* gaseous MoO2H, name: hydridodioxomolybdenum: ωB97M-V//ωB97X-D3(BJ) Mo-centred 4d character of the orbital holding the additional electron in the structurally relaxed anion 73 %, O-centred 2p character of the orbital holding the additional electron in the structurally relaxed anion 20 %, proportion of the added electron's orbital lying outside the occupied shells of the free atoms at the optimized anion geometry 7 %, RMS radius of the excess-electron orbital in the relaxed anion 1.4 Å